First-principles data

PBEsol ΔSCF on r2SCAN+rVV10 geometries gives a surface Hf atom (bonded to 6 O, and to Cl of the adsorbate; 2.0 Å below the adsorbate-free surface's top heavy atom) beside intact adsorbed SiMe3Cl on hydroxylated (-111) facet of m-HfO2 bearing 2.3 terminal and 2.3 bridging OH groups plus 2.3 adsorbed H2O per nm² (surface concentration Γ = 0.76 nm⁻²) (remark: its lab check passed, but had no case like this; less sure for a transition metal in a compound) a Hf 4f7/2 relative binding energy (substrate line set to zero) of 0.30 eV.